First-principles data

Q: What does r2SCAN on HSE06 geometries give for a Mn substitutional on B in cubic BN (charge -1, spin 5/2, about Td symmetry, nucleus: B with 4 N at 1.56 to 1.57 Å, 4.42 Å from the atom with the most spin, mean of 12 alike) (remark: in a test radical the isotropic part was over 25% off the all-electron value)?
A: The isotropic ¹¹B hyperfine coupling constant is 0.05 MHz and the dipolar hyperfine coupling T of ¹¹B (A∥ = a_iso + 2T) is 0.26 MHz.